DFT results

Within LAK on r²SCAN geometries, a Ga atom (neighbours O at 1.80, 1.82 and 1.85 Å; nearest metal In at 2.99 Å; 2.03 Å from the defect) at an O vacancy (charge +1; the missing O was bonded to 3 In and 1 Ga; nearest metals In at 1.7 Å, Ga at 2.0 Å, In at 2.5 Å, In at 2.5 Å and Zn at 3.3 Å) in low-density amorphous InGaZnO4 (5.53 g/cm³) (remark: not checked against measurements; a learned potential made the glass; the isotropic part lacks core polarization; this form is never the stable one in HSE06) is found to have an A_iso(⁶⁹Ga) of 667 MHz, a smallest-magnitude principal value of the ⁶⁹Ga hyperfine tensor of 616 MHz, a principal value of A(⁶⁹Ga) with the second-largest magnitude of 621 MHz and a ⁶⁹Ga HFC tensor principal value of greatest magnitude of 764 MHz.
A Ga atom (neighbours O at 1.88, 1.89, 1.89 and 1.90 Å; nearest metal Ga at 2.96 Å; 2.02 Å from the defect) at an O vacancy holding one H (charge 0; as H on metal; the missing O was bonded to 3 Ga; nearest metals Ga at 1.7 Å, Ga at 1.8 Å, Ga at 2.0 Å, Ga at 3.2 Å and Ga at 3.5 Å) in a-Ga-Zn-O (cation ratio Ga:Zn = 5:1) was studied in r2SCAN (remark: not checked against measurements; a learned potential made the glass; this method's Ga and In couplings were 30 to 70% too small in two measured radicals; the isotropic part lacks core polarization; this form is never the stable one in HSE06), where its A_iso(⁶⁹Ga) equals 559 MHz, its smallest-magnitude principal value of the ⁶⁹Ga hyperfine tensor equals 540 MHz, its principal value of A(⁶⁹Ga) with the second-largest magnitude equals 542 MHz and its ⁶⁹Ga HFC tensor principal value of greatest magnitude equals 597 MHz.
Within HSE06 on r²SCAN geometries, a Ga atom (neighbours O at 1.82, 1.83, 1.87 and 1.88 Å; nearest metal Ga at 2.90 Å; 4.58 Å from the defect) at an O vacancy holding one H (charge 0; as H on metal; the missing O was bonded to 4 Ga; nearest metals Ga at 1.6 Å, Ga at 2.0 Å, Ga at 2.2 Å, Ga at 2.2 Å and Ga at 3.3 Å) in non-crystalline Ga2O3 (remark: not checked against measurements; a learned potential made the glass; it may ionize in a larger cell; this method's Ga and In couplings were 30 to 70% too small in two measured radicals; the isotropic part lacks core polarization; this form is never the stable one in HSE06) is found to have an A_iso(⁶⁹Ga) of 88.0 MHz, a smallest-magnitude principal value of the ⁶⁹Ga hyperfine tensor of 83.0 MHz, a principal value of A(⁶⁹Ga) with the second-largest magnitude of 84.0 MHz and a ⁶⁹Ga HFC tensor principal value of greatest magnitude of 96.0 MHz.